Simulation summary

r²SCAN predicts that Zn4Ge4TeSe3 [P3m1] (remark: doubtful: the cell and its end members may not have kept one structure) has an excess enthalpy over a mechanical mixture of P3m1 ZnGeTe and P3m1 ZnGeSe of 8.309 meV atom⁻¹.